Calculated properties

## Si0.5Ge0.5 grown pseudomorphically on Si(001), Ge vacancy (charge -2; 4.9 Å into the Si0.5Ge0.5 from the interface; nearest its centre are Si at 1.2 Å, Si at 2.1 Å and Ge at 2.1 Å) in a stack
PBEsol on HSE06 geometries results
remark: atoms' shifts narrowly missed their lab check; one small model of the interface
defect-induced Ge 2p BE shift without final-state effects (mean of 2 atoms 3.7 Å from the defect center): -0.32 eV
defect-induced Ge 2p BE shift in the initial-state approximation (one atom, 3.8 Å from the defect center): -0.34 eV
defect-induced Si 2p BE shift without final-state effects (mean of 2 atoms 3.8 Å from the defect center): -0.46 eV
defect-induced Si 2p BE shift without final-state effects (mean of 3 atoms 3.9 Å from the defect center): -0.49 eV
defect-induced Si 2p BE shift in the initial-state approximation (one atom, 4.0 Å from the defect center): -0.53 eV
defect-induced Si 2p BE shift in the initial-state approximation (one atom, 4.5 Å from the defect center): -0.36 eV